{"formula": "SnGe₄STe₄", "sg": "Cm", "xc": "PBE", "lattice parameter a [Å]": 7.688, "b-axis lattice constant [Å]": 4.203, "cell length c [Å]": 17.23, "D_calc [g cm⁻³]": 5.716, "mean NN distance [Å]": 2.761, "β (conventional cell) [°]": 96.75}
{"formula": "1T-TaS₂", "xc": "PBE", "electronic density of states near the Fermi level (within about 0.4 eV) [states/eV per atom]": 0.456}
{"formula": "InAlO3", "sg": "R3c", "xc": "r2SCAN", "average electron effective mass [mₑ]": 0.31}
{"formula": "CdPb₄STe₄", "sg": "Cm", "case": "neutral cadmium-on-lead antisite (site 1 of 4), 30-atom cell, from the pure elements", "xc": "LDA", "formation enthalpy [eV]": 0.29}
{"formula": "SnSi₅C₆", "sg": "P3m1", "case": "neutral carbon self-interstitial, 36-atom cell", "xc": "PBE", "max. displacement of host atoms [Å]": 0.750}
{"formula": "rock-salt ZrN", "sg": "Fm-3m", "case": "(001) surface, 4.6 Å film", "measured": "ZrN (Fm-3m): work function = 3.9 eV", "xc": "PBE", "electron work function [eV]": 2.58}
{"formula": "3R-MoSe₂", "case": "phosphorus on the selenium site (site 1 of 2), under -0.75% of biaxial strain in the (0001) plane, 1 in 24", "xc": "PBE", "remark": "doubtful: it includes the strain energy of another functional's geometry", "substitutional energy [eV]": 1.38}
{"formula": "Mg₂AsH", "sg": "P4/mmm", "case": "germanium on the arsenic site, 1 in 8", "xc": "PBEsol", "electronic density of states near the Fermi level (within about 0.4 eV) [states/eV per atom]": 0.126}
{"formula": "Ni₂GeSi", "sg": "P2₁/m", "case": "(010) surface plane, 6.8 Å film", "xc": "PW91", "electronic density of states near the Fermi level (within about 0.2 eV) [states/eV per atom]": 0.441}
{"formula": "AlBNP", "sg": "P3m1", "case": "(112̄0) surface plane, 4.8 Å film", "xc": "PBE", "surface formation energy [J m-2]": 1.32}
{"formula": "zirconium tin oxide ZrSnO₄", "sg": "I4₁/amd", "case": "(001) surface plane, 5.2 Å film", "xc": "LAK", "electron work function [eV]": 6.43}
{"formula": "zirconium tantalum silicide ZrTa₂Si₆", "sg": "C222", "xc": "RPBE", "remark": "doubtful: it includes the strain energy of another functional's geometry", "ΔH_f [eV per atom]": -0.47}
{"formula": "K₃SbS₄", "sg": "I4̄3m", "case": "(001) surface plane, 15.3 Å film", "xc": "PBEsol", "ionization energy [eV]": 5.81}
{"formula": "NbTaTeSe₇", "sg": "P1", "xc": "PBE+SOC", "remark": "doubtful: it includes the strain energy of another functional's geometry", "energy of mixing ΔE_mix (reference states: TaNbTe₈ and TaNbSe₈, both in space group P422) [meV atom⁻¹]": 1.327}
{"formula": "indium gallium arsenide In₂GaAs₃", "sg": "P3m1", "case": "(112̄0) surface plane, 8.4 Å film", "xc": "LDA", "remark": "doubtful: it includes the strain energy of another functional's geometry", "surface formation energy [J m-2]": 0.62}
{"formula": "yttrium scandium nitride YSc₂N₃", "sg": "Immm", "case": "(001) surface plane, 19.5 Å film", "xc": "PBEsol", "surface formation energy [J m-2]": 3.03}
{"formula": "AgPS₃", "sg": "C2/m", "xc": "PBE", "calculated minimum direct energy gap [eV]": 1.718}
{"formula": "LiYSe2", "sg": "R-3m", "case": "Zr substituting for Y, 25% Zr", "xc": "PBE", "remark": "doubtful", "total magnetization of the cell [μB]": 0.243, "max. atomic spin moment m_s [μB]": 0.099}
{"formula": "ruthenium nickel silicide RuNi₇Si₄", "sg": "C2/m", "case": "(100) surface plane, 5.1 Å film", "xc": "PET-OMat-S (machine-learned potential)", "surface formation energy [J m-2]": 1.95}
{"formula": "Sn₃Si₂Ge₅", "sg": "R3m", "case": "arsenic on the germanium site (site 2 of 5), 6.67% As", "xc": "PBE", "electronic density of states near the Fermi level (within about 0.4 eV) [states/eV per atom]": 0.132}
{"formula": "YSc2AlN4", "sg": "Cm", "case": "(010) surface, 6.3 Å film", "xc": "PBEsol", "surface formation energy [J m-2]": 2.34}
{"formula": "monoclinic CoGe", "sg": "C2/m", "case": "(100) surface plane, 5.8 Å film", "xc": "PBE", "remark": "doubtful: the average over energy may be far from the value at the Fermi level itself, and can even change the other way", "electronic density of states near the Fermi level (within about 0.2 eV) [states/eV per atom]": 0.870}
{"formula": "Sb₄Se₃Te₃", "sg": "Pm", "case": "two-dimensional structure, 3 layers", "xc": "r2SCAN", "calculated minimum direct energy gap [eV]": 0.310}
{"formula": "TaMoN2", "sg": "P-6", "xc": "rVV10", "remark": "doubtful: it includes the strain energy of another functional's geometry", "ΔH_f [eV per atom]": -0.75}